Computed values

compound & system & theory & remark & result \\
\hline
a parallel bilayer of WSe2 midway between AbA BcB and AbA CaC stacking & under a vertical pressure of 8 GPa, sites lettered from the bottom, anions in capitals & LDA & not checked against measurements & relative enthalpy ΔH with respect to AbA BcB stacking 72.22 meV per unit cell; vertical distance between the nearest atomic planes of adjacent layers 2.711 Å \\
surface reaction CH₂C(CH)CH₂(ads) + O(ads) → CH₂C(C)CH₂(ads) + OH(ads) on Ru(10-15) & - & harmonic transition-state theory on rev-vdW-DF2 & this method missed its lab check on barriers & log10(kf/s⁻¹) at 200 °C, per site at unit coverages -2.8; log10(kf/s⁻¹) at 300 °C, per site at unit coverages 0.0; log10(kf/s⁻¹) at 400 °C, per site at unit coverages 2.0; log10 of the backward rate constant in site⁻¹ s⁻¹ at 300 °C and unit coverages -3.0 \\
isolated neutral Ba–Hg diatomic system & lowest electronic state found, head-on collision, by centre-of-mass energy & scalar-relativistic LDA & not checked against measurements & classical turning point at 1 eV 2.562 Å; classical turning point at 3 eV 2.270 Å; classical turning point at 10 eV 1.915 Å; classical turning point at 30 eV 1.609 Å; classical turning point at 100 eV 1.298 Å; classical turning point at 300 eV 1.041 Å \\
gas-phase dissociative electron attachment e⁻ + IrMe(CO)3 → Ir(CO)3 + CH3⁻ & - & B2GP-PLYP-D3(BJ)//ωB97X-D3(BJ) & not checked against measurements & thermodynamic energy threshold E_thr at 0 K 2.88 eV \\
(110) surface of molybdenum with a 2×1 superstructure of oxygen in threefold hollows at half-monolayer coverage & C atom (bonded to H, 2 C and Ru; one of 5 alike) of intact adsorbed RuCpEt(CO)2, coverage 0.89 per nm² & RPBE ΔSCF on r²SCAN+rVV10 geometries & not checked against measurements & core-level C 1s binding-energy shift (relative to C bonded to H, 2 C and Ru in gaseous RuCpEt(CO)2, after adding the adsorbate-free surface's work function) -1.20 eV \\
gas-phase dissociative ionization e⁻ + WCl5(NCMe) → WCl5 + MeCN⁺ + 2 e⁻ & NCMe: acetonitrile & PBE0-D3(BJ)//ωB97X-D3(BJ) & not checked against measurements & thermodynamic energy threshold E_thr at 0 K 12.63 eV \\
the first intermediate in the aqueous cleavage of the Si-F bond of Si(OH)3-F by water (helped by F⁻) & 3 further explicit waters, etchant at 1 mol/L, associative path; at this point: adduct & B3LYP-D4/C-PCM & - & r(Si–F_leaving) 1.722 Å \\
H adsorbed on Ge(100)-(2×1):Cl, one Cl per dimer atom & coverage 0.78 per nm² & rev-vdW-DF2//r²SCAN+rVV10 & not checked against measurements; distant slab atoms move, so it may depend on the cell's size; a bond of the surface opens & electronic adsorption energy ΔE_ads, exothermic negative -1.56 eV; adsorption energy relative to ½ H₂ 0.87 eV \\